DFT results

[hybrid DFT (HSE06)] triclinic PdNiF5 in P-1: computed electronic band gap = 2.65 eV